[HSE] Ti₂N (dititanium nitride) (space group R-3m, no. 166), on the lattice of Mo2N: lowest zone-center optical phonon frequency (negative if imaginary) = 183.0 cm-1
[LDA] ordered AlP₀.₅Sb₀.₅ (space group R3m, no. 160), -1.2% biaxial strain in the (0001) plane: cell volume per atom = 23.6 Å^3/atom
[MACE-MPA-0+D3(BJ) (machine-learned potential)] ordered Mg₀.₂₅Cd₀.₂₅Zn₀.₅Se₀.₇₅S₀.₂₅ (space group Cm, no. 8): cell volume per atom = 24.1 Å^3/atom
[HSE] Sc2Co2RuIr (space group C2/m): E_f = -0.62 eV per atom
[r²SCAN] LaBaNO (space group R3m, no. 160), +1.5% biaxial strain in the (10-10) plane, other dimensions held: E(ε) − E(0) = 5.675 meV atom⁻¹, average in-plane normal stress (+ tensile, − compressive) = 2.900 GPa
[EAM (force field)] Al₂AuNi (space group R3m, no. 160) (remark: doubtful: it relaxed to a cell whose proportions differ from the given one's by over 8%): elastic stiffness constant C44 = 27.85 GPa, ν (Hill average) = 0.366, speed of sound (longitudinal, polycrystalline) = 4.306 km s⁻¹, polycrystalline transverse sound velocity = 1.981 km s⁻¹, ΘD (elastic) = 266.0 K
[Hartree-Fock] Cu2B2STeSe2 (space group C2) (remark: doubtful: it includes the strain energy of another functional's geometry): mixing enthalpy with respect to C2 Cu₂B₂SSe₃ and C2 Cu₂B₂STe₃ = 17.90 meV atom⁻¹
[r2SCAN+SOC] SnCu₂Te₃ (space group Imm2, no. 44), +2% biaxial strain in the (010) plane: N(E) within ~0.2 eV of EF = 0.111 states/eV per atom, E(ε) − E(0) = 6.630 meV atom⁻¹, average in-plane normal stress (+ tensile, − compressive) = 1.813 GPa
[HSE] VTa₂C₂ (space group R-3m, no. 166): calculated energy band gap = 0.00 eV
[SevenNet-l3i5 (machine-learned potential)] Au₂Ag (space group C2/m, no. 12) (remark: without LO-TO splitting): highest Γ-point phonon frequency = 142 cm-1
[GGA-PBEsol] InZnSrSi₂ (space group Imm2, no. 44): N(E) within ~0.2 eV of EF = 0.230 states/eV per atom, Voigt–Reuss–Hill shear modulus = 25.10 GPa, Young's modulus (Voigt–Reuss–Hill average) = 66.55 GPa, free-carrier plasma energy averaged over all directions = 4.908 eV, bulk resistivity × MFP, directional mean = 21.04 10⁻¹⁶ Ω m², ν (Hill average) = 0.326
[optPBE-vdW] ordered SrScIn₀.₇₅Ga₀.₂₅ (space group I4mm, no. 107), -2% uniaxial strain along [110]: N(E) within ~0.4 eV of EF = 0.843 states/eV per atom, E(ε) − E(0) = 1.801 meV atom⁻¹, uniaxial stress (tension positive) = -0.722 GPa
[HSE] PbTl₂Br₂I₂ (space group C2/m, no. 12): mean Tl–neighbor distance (8 nearest neighbors) = 3.686 Å
[vdW-DF2] RhRbSe₂ (space group R3m, no. 160): cell volume per atom = 27.2 Å^3/atom
[LAK] PbAl₄Ni (space group P4/mmm, no. 123) (remark: doubtful: it relaxed to a cell whose proportions differ from the given one's by over 8%): cell volume per atom = 20.5 Å^3/atom
[PBE0] LuSi2TaO8 (space group I-4): calculated lowest direct bandgap = 5.949 eV